At the r2SCAN level, a dilute As impurity in Nb₅C₂ [C2/c] shows a heat of solution of As on C's site of 0.19 eV, a heat of solution of As on C's site at saturation of 2.22 eV and a change of volume by one atom of As on C's site of 14.7 Å³.
According to r2SCAN, a dilute As impurity in Ta₂VC₂ [R3̄m] has a heat of solution of As on C's site of 2.61 eV, a heat of solution of As on C's site at saturation of 3.40 eV and a change of volume by one atom of As on C's site of 12.2 Å³.